DFT results

Within r2SCAN meta-GGA, orthorhombic KNaFeO(PO4) (space group Pbcn) is found to have a site magnetic moment (max.) of 3.66 Bohr magnetons, a saturation magnetisation μ_0M_s of 0.00 T and an energy of the lowest non-ferromagnetic order relative to the ferromagnetic state of -220 meV per magnetic atom.

Within DFT (PBEsol), tetragonal PuAsSe (space group P4/nmm) is found to have a ΔH_f of -1.03 eV per atom.

triclinic Y6NiI10 (space group P-1) was studied in HSE06 hybrid DFT, where its computed E_g (direct) equals 0.98 eV and its bandgap calculated with spin–orbit coupling (SOC) equals 0.87 eV.

Within r²SCAN+rVV10, triclinic Hf3As6O19F4 (space group P1) is found to have a ΔH_f of -2.20 eV per atom.

monoclinic BaMgZnBi2 (space group P2/m) was studied in r2SCAN meta-GGA, where its cell volume per atom equals 32.7 Å^3/atom.

Within r2SCAN meta-GGA, rhombohedral KCu4Te3S (space group R-3m) is found to have a cell volume per atom of 27.6 Å^3/atom.

KCuO2 (space group Cmcm) was studied in DFT (PBE), where its density ρ equals 3.05 g/cm^3 and its cohesive energy E_c equals 3.68 eV per atom.

In the lab, Ti2O3 (R-3c) shows a cohesive energy of 6.7 eV per atom (heat of atomization of crystalline solid). In the lab, Ti2O3 (hexagonal, R-3c) shows a density of 4.6 g/cm³ (theoretical density). Th2S3-type dititanium trioxide was studied in DFT (PBE), where its density ρ equals 5.20 g/cm^3, its energy relative to the most stable decomposition products equals 25 meV per atom and its cohesive energy E_c equals 6.85 eV per atom.

Within r²SCAN+U, CrRuO4 (space group P21/c) is found to have a current spin polarization along the optimal direction of 0.0 %, a max. AM spin splitting of 0.00 eV, a mean altermagnetic spin-splitting energy ⟨ΔE⟩ of 0.000 eV and a stabilization energy of the best altermagnetic state over the best non-altermagnetic state of -28.5 meV per magnetic atom.

trigonal TlAsTeO6 (space group P-31c) was studied in r2SCAN meta-GGA, where its density ρ equals 5.99 g/cm^3, its energy relative to the most stable decomposition products equals -13 meV per atom and its cohesive energy E_c equals 3.84 eV per atom.

SrMg2Bi2 (space group P-3m1) was studied in HSEsol, where its computed band-gap energy equals 1.14 eV.

CsMo2Br6Cl (space group I41/amd) was studied in r²SCAN+U+rVV10, where its magnetization M equals 0.00 μB/atom.

Within DFT (PBE), orthorhombic sodium aluminum tetrafluoride (NaAlF4) (space group Cmcm) is found to have a B_0 of 65 GPa.

Within r²SCAN+rVV10, tetragonal RbLi2I3 (space group P-4m2) is found to have a B_0 of 16 GPa.

monoclinic K3PrO3 (space group C2/m) was studied in r2SCAN meta-GGA, where its cell volume per atom equals 22.8 Å^3/atom.

Within r²SCAN+rVV10, tetragonal Tl2HgSiTe4 (space group I-42m) is found to have a modulus of rigidity of 13 GPa and an elastic modulus (E) of 33 GPa.

rhombohedral Ba5Bi2O9Cl2 (space group R32) was studied in r2SCAN meta-GGA, where its computed band-gap energy equals 1.20 eV.

monoclinic Cs2NiO3 (space group C2/m) was studied in r²SCAN+U, where its cell volume per atom equals 21.9 Å^3/atom.

Within r2SCAN meta-GGA, tetragonal CaLuAlO4 (space group I4mm) is found to have a ΔH_f of -3.46 eV per atom.

tetragonal cesium fluoborate (CsBF4) (space group I41/amd) was studied in the Bethe-Salpeter equation (on r²SCAN's bands), where its BSE binding energy of the lowest singlet exciton equals 1.925 eV, its splitting between the lowest singlet and the lowest bright exciton equals 707 meV, its first bright exciton's total oscillator strength equals 8.56 per nm³, its oscillator strength f of the lowest-energy bright exciton, maximized over light polarization equals 12.8 per nm³ and its singlet–triplet energy gap ΔE_ST equals 180.5 meV.

Within r²SCAN+rVV10, MgMn3Te4 (space group I-42m) is found to have a site magnetic moment (max.) of 4.32 Bohr magnetons, a saturation magnetisation μ_0M_s of 0.00 T and an energy of the lowest non-ferromagnetic order relative to the ferromagnetic state of -224 meV per magnetic atom.

Within r2SCAN meta-GGA, orthorhombic K5TlP2S (space group Imm2) is found to have a density ρ of 2.42 g/cm^3, an energy relative to the most stable decomposition products of 76 meV per atom and a cohesive energy E_c of 2.43 eV per atom.

Within r2SCAN meta-GGA, tetragonal barium gadolinium tantalum oxide is found to have a magnetization M of 0.70 μB/atom.

Cs2HgCl4 (space group I4/mmm) was studied in HSE06 hybrid DFT, where its computed band-gap energy equals 2.91 eV.

monoclinic MnFeF6 (space group C2/c) (element: Mn) was studied in r²SCAN+U+V (U and V by linear response), where its largest magnetic moment on any atom calculated with r2SCAN+U+V equals 4.05 Bohr magnetons.

Within r2SCAN meta-GGA, AlB2-type gadolinium disilicide is found to have a magnetization M of 0.00 μB/atom.

orthorhombic MgS2 (space group Pbca) was studied in r2SCAN meta-GGA, where its computed band-gap energy equals 2.55 eV.

Within r2SCAN meta-GGA, cubic FeOs (space group Pm-3m) is found to have a computed band-gap energy of 0.00 eV.

cubic BaReO3 (space group Pm-3m) was studied in r²SCAN linear response, Monte Carlo, where its Néel point calculated by the linear-response method equals 1118 K.

monoclinic Ni7Ti2O11 (space group C2/m) was studied in r²SCAN+U, where its site magnetic moment (max.) equals 1.67 Bohr magnetons, its saturation magnetisation μ_0M_s equals 0.00 T and its energy of the lowest non-ferromagnetic order relative to the ferromagnetic state equals -76.2 meV per magnetic atom.

Within r2SCAN meta-GGA, orthorhombic Y2Ni2Ge (space group Immm) is found to have a modulus of rigidity of 39 GPa and an elastic modulus (E) of 104 GPa.

hexagonal BaAgIn (space group P-6m2) was studied in r2SCAN meta-GGA, where its B_0 equals 34 GPa.